We ran HSE06 on r2SCAN geometries on an extra Ru atom in fluorosilicate glass (SiOF) with 7% F (mean over cells' lowest sites) (remark: not checked against measurements; the glass is a bond-switching model) and found that its E(2+/+) - E_VBM is 2.20 eV, its E(+/0) - E_VBM is 4.75 eV and its E(0/-) - E_VBM is 5.66 eV.

When the gas-phase reaction GaCl2(NEtMe) → GaHCl2 + MeN=CHMe is calculated with transition-state theory on ωB97M-V//PBE0-D3(BJ) (remark: not checked against measurements), the lg(k∞/s⁻¹) at T = 200 °C is -5.5, the lg(k∞/s⁻¹) at T = 300 °C is -2.2 and the lg(k∞/s⁻¹) at T = 400 °C is 0.1.

We ran PBE0-D3(BJ)//ωB97X-D3(BJ) on gaseous IrCl(OH) (name: chloro(hydroxo)iridium) (remark: not checked against measurements; a ground state's spin is unsure) and found that its adiabatic ionisation energy is 9.36 eV.

When a Ga atom (bonded to 4 O; 3.24 Å from the defect) at an O vacancy holding one H (charge +1; as H on metal; the missing O was bonded to 1 Ga and 3 Zn; nearest metals Zn at 1.7 Å, Zn at 1.8 Å, Zn at 2.6 Å, Ga at 3.2 Å and Ga at 3.2 Å) in amorphous oxide of Ga and Zn in the atomic ratio 1:1 is calculated with HSE06 on r2SCAN geometries (remark: such values missed their lab check; a learned potential made the glass; includes a lasting rearrangement of the glass), the ⁷¹Ga C_Q is 19.6 MHz.

When gaseous Fe(OH)2 (name: dihydroxoiron) is calculated with CCSD(T)//ωB97X-D3(BJ) (remark: not checked against measurements; spin-contaminated), the vertical electron affinity EA_v is 0.87 eV, the electron affinity E(optimized neutral) − E(optimized anion) is 1.01 eV and the vertical electron detachment energy of the anion is 1.15 eV.

When the reaction [C4H9S]* + Ru(EtCp)2 → EtCp* + [C4H9S]Ru(EtCp) (Ru(EtCp)2 = bis(ethylcyclopentadienyl)ruthenium) at a full inhibitor layer of butanethiol (bound by BuSH + OH* → C4H9S* + H2O; 3.3 per nm²), less one molecule per cell, on amorphous HfO2 with 6.7 OH per nm² (1.19 nm² cell) is calculated with optB88-vdW//r2SCAN+rVV10 (remark: not checked against measurements; a lower path may exist; from a constrained structure, not a true saddle; one patch of a glass that a learned potential made; the constraint may raise the top; the true top may be higher), the ETS relative to the separated reactants is 2.58 eV and the ETS − EIS, with the adsorbed state as initial state (IS) is 3.92 eV.

We ran RPBE//rev-vdW-DF2 on the transformation of surface-bound Ta(NH)F₄ into surface-bound Ta(HF)NF₃ on the nitrogen-terminated (101̄1) face of epsilon-TaN and found that its activation barrier relative to the adsorbed reactant is 1.46 eV.

When rock-salt MgO with 4 Ba for Mg in 16 formula units (one quasi-random cell, stress-free, space group P1, pseudocubic axes a ≤ b ≤ c, single domain at 0 K and fixed strain) is calculated with DFT (LDA) (remark: the same calculation in r2SCAN+rVV10 missed its lab check; the rock-salt cell is probably only metastable; the rock-salt cell is partly reconstructed; r2SCAN+rVV10 misses the rise in permittivity seen in real (Be,Mg)O films), the smallest eigenvalue of the static dielectric tensor is 13.3, the intermediate principal static dielectric constant is 14.4 and the largest principal component of the total (electronic + ionic) static dielectric tensor is 20.9.

When the gas-phase abstraction Ir(acac)(CO)2 + OH → Ir(CH3C(O)CHC(CH2)O)(CO)2 + H2O (acac: acetylacetonate) is calculated with r2SCAN-D4//ωB97X-D3(BJ) (remark: the same calculation in ωB97M-V missed its lab check on activation energies), the Δ‡H at 298 K (doublet PES, referenced to separated reactants) is -28.4 kJ mol⁻¹.

When thermal ALD growth of Mo on the Mo(321) surface by alternating pulses of (η5-C5H5)Mo(CO)2(NO) and O₃ (doses: 10 Pa for 2 s then 100 Pa for 10 s, with 5 s purges) is calculated with a mean-field microkinetic model on r2SCAN+rVV10//rev-vdW-DF2 (worse than guessing on published processes) (remark: this model missed its lab check; every site acts as a step edge in the model; the model has no sink for the precursor's carbon, so any that stays limits growth; saturation is unsure, as dense layers rebuild the surface), the ALD window lower temperature limit, 50–400 °C scan is 375 °C.

When an O atom (bonded to 1 In, 1 Ga and 2 Zn; 2.74 Å from the defect) at an O vacancy holding one H (charge +1; as H on metal; the missing O was bonded to 2 In and 2 Zn; nearest metals Zn at 1.9 Å, In at 2.0 Å, In at 2.2 Å, Zn at 2.4 Å and Zn at 3.0 Å) in amorphous phase of In-Ga-Zn-O with 5:1:6 cation stoichiometry is calculated with DFT-r2SCAN (remark: not checked against measurements; a learned potential made the glass; without the cell's charged background, about 0.2 eV higher per unit of positive charge; with the core hole its sign may differ), the initial-state ΔBE(O 1s) vs. the O mean in the defect-free film is 0.60 eV and the initial-state O 1s core-level binding energy shift relative to the same atom in the defect-free structure is 0.22 eV.

We ran PBEsol ΔSCF on r2SCAN+rVV10 geometries on a Ga atom (bonded to 3 Cl, and to O of the surface) of intact adsorbed GaCl3 on a-InGaZnO₄ with OH coverage of 6.9 nm⁻² (coverage 0.86 per nm²) (remark: its lab check passed, but had no case like this; one small patch, and a learned potential made the glass; the surface is metastable, as it has a lower form; at best metastable, as a reacted form is lower) and found that its Ga 2p3/2 core-level shift with respect to the substrate line is 1.90 eV.

When the conversion of adsorbed CH₃CHC(O)CHCHC and adsorbed oxygen into adsorbed CH₂CHC(O)CHCHC and adsorbed OH on Rh(211) is calculated with optB88-vdW//rev-vdW-DF2 (remark: the same calculation in rev-vdW-DF2 missed its lab check), the activation barrier with respect to the separately adsorbed reactants is 1.26 eV.

We ran DFT-HSE06 on a sodium atom occupying an indium lattice site in zinc blende InP (F4̄3m) (in its lowest form at each charge) and found that its change in defect formation energy at -1.5% volumetric strain under hydrostatic deformation, charge state -1, Fermi level at the VBM is 48 meV, its change in defect formation energy at +1.5% volumetric strain under hydrostatic deformation, charge state -1, Fermi level at the VBM is -54 meV, its ΔEf at -2% biaxial strain in the (001) plane, lowest-energy defect orientation, q = -1, EF = E_VBM is -46 meV, its ΔEf at +2% biaxial strain in the (001) plane, lowest-energy defect orientation, q = -1, EF = E_VBM is -220 meV, its strain-induced shift in formation energy for the lowest-energy defect orientation, uniaxial stress along [110], -1% strain, q = -1, EF = E_VBM is -52 meV and its strain-induced shift in formation energy for the lowest-energy defect orientation, uniaxial stress along [110], +1% strain, q = -1, EF = E_VBM is -62 meV.

We ran r2SCAN+rVV10 on lone Al atom on a substrate-free h-BN monolayer having a single vacancy at an B site (where it lands, in a periodic sheet of 71 atoms) and found that its HOMO energy relative to the vacuum level on the atom's side is -5.85 eV and its E_LUMO vs. vacuum level on the side with the atom is -1.34 eV.

When gaseous BHF2 is calculated with PBE0-D3(BJ), the R(B-H), central atom-ligand is 1.190 angstrom, the R(B-F), central atom-ligand is 1.313 angstrom, the IAO atomic charge at the B centre is 0.71 e and the QTAIM atomic charge q(B) at the central atom is 2.28 e.

When the gas-phase dissociative electron attachment e⁻ + Ti(tBu)Cl3 → Ti(tBu)Cl2⁻ (rearranged) + Cl is calculated with PBE0-D3(BJ)//ωB97X-D3(BJ) (remark: not checked against measurements), the 0 K thermochemical threshold energy is 2.81 eV.

When the band of the O-H stretch of hydrogen-bonded OH bonded to two Al (7 modes per cell) on hydroxylated α-Al₂O₃(0001) (15.3 bridging OH/nm²) (1.4 nm² cell) is calculated with DFT-PBEsol (remark: not checked against measurements), the IR intensity per cell from the dynamic dipole normal to the surface is 1.9 km/mol.

We ran transition-state theory on r2SCAN+rVV10 on Mo(CO)6 adsorbed on a full inhibitor layer of 1,2,4-triazole (bound by triazole + OH* → C2H2N3* + H2O; 3.4 per nm²) on amorphous SiO₂ with 4.1×10¹⁴ OH/cm² (1.45 nm² cell) (remark: not checked against measurements; one patch of a glass that a learned potential made; the slab has a lower form; with estimated vibrations) and found that its activation energy of non-dissociative desorption at 250 °C (Arrhenius) is 0.50 eV, its log10 of the prefactor of molecular desorption in s⁻¹ at 250 °C is 16.4, its log10(k_des/s⁻¹) for molecular desorption at 150 °C is 10.5, its log10(k_des/s⁻¹) for molecular desorption at 250 °C is 11.6 and its log10(k_des/s⁻¹) for molecular desorption at 350 °C is 12.4.

When an O vacancy (charge +1; the missing O was bonded to 1 In, 1 Ga and 1 Zn; nearest metals In at 2.1 Å, Zn at 2.2 Å, Ga at 2.5 Å, Zn at 3.4 Å and Zn at 3.5 Å) in amorphous phase of In-Ga-Zn-O with 2:1:2 cation stoichiometry is calculated with LAK on r2SCAN geometries (remark: not checked against measurements; a learned potential made the glass; it may ionize in a larger cell; this form is never the stable one in HSE06), the square root of the second central moment of the full EPR spectrum due to In, Ga and H hyperfine interactions is 302.6 mT, the overall ESR hyperfine broadening from In, Ga and H nuclei (standard deviation σ, single dominant nucleus excluded) is 18.0 mT and the unpaired-spin participation ratio relative to the cell size (about 160 atoms) is 0.052.

We ran r2SCAN on HSE06 geometries on a pair made of a nitrogen atom occupying an oxygen lattice site and a fluorine atom occupying an oxygen lattice site in bixbyite In₂O₃ (Ia3̄) (charge +1, spin 1/2, about C1 symmetry, nucleus: F with 4 In at 2.28 to 2.37 Å, part of the defect, 2.72 Å from the atom with the most spin) (remark: in a test radical the isotropic part was over 25% off the all-electron value) and found that its ¹⁹F isotropic hfc constant is 37.9 MHz and its anisotropic ¹⁹F hyperfine constant b (A∥ = a + 2b) is 26.0 MHz.

We ran TASK on r2SCAN geometries on 3C-SiC (F-43m) with P on 0.926% of the C sites (4.5×10²⁰ cm⁻³) (periodic array of neutral dopants, at the undoped r2SCAN lattice, no spin-orbit coupling) (remark: the same calculation in HSE06 missed its lab check) and found that its EF − EV is 2.256 eV, its electron optical effective mass is 0.308 m₀ and its plasma energy Ep without background dielectric screening is 1.42 eV.

We ran PBEsol on HSE06 geometries on a pair made of an oxygen interstitial defect and a hydrogen interstitial defect in c-Si (charge 0, spin 1/2, about Cs symmetry, nucleus: Si with 4 Si at 2.35 to 2.36 Å, 5.68 Å from the atom with the most spin, mean of 2 alike) (remark: this charge is never the stable one; probably depends on the cell's size; the isotropic part lacks core polarization) and found that its A_iso(²⁹Si) is -32.0 MHz and its silicon-29 dipolar hyperfine coupling constant (A∥ − A_iso)/2 is -1.07 MHz.

When bulk InAs (F-43m) in which 3.7% of the indium sites are occupied by magnesium (impurity density 6.6×10²⁰ cm⁻³) (periodic array of neutral dopants, at the undoped r2SCAN+rVV10 lattice, no spin-orbit coupling) is calculated with TASK on r2SCAN geometries (remark: not checked against measurements), the band velocity at the Fermi surface normalized to the undoped band's (corrected for the dopant array's band folding) is 0.96, the Bloch spectral weight of the unfolded band at the Fermi level EF is 98 %, the Mg character of the band at the Fermi surface is 0.3 % and the projection of the pristine host band onto the atom the dopant replaces, at the Fermi surface is 0.9 %.